1. P-6m2 WN(10-12) on I4mm Pb2ZrTiO6(110) [perovskite (100)]: r2SCAN+rVV10 shortest distance across 1.93 Å, interface dipole 1.36 eV
2. fcc Ag (111)/orthorhombic BaZnF4 (110), coincidence cell 3: r2SCAN+rVV10 shortest distance across 2.45 Å, interface dipole -0.232 eV